crystal & case & method & barrier through the crystal [RT] & log10 of the Henry constant in mmol/(g bar) \\
\hline
AFI-type BPO4 at 420 K and 7 bar & CF4 alone & VASP (PBE-D3) & 0.230 & -0.343 \\
SiO2 with ATO topology at 207 K and 6 bar & Kr alone & VASP (PBE-D3) & 0.350 & 2.77 \\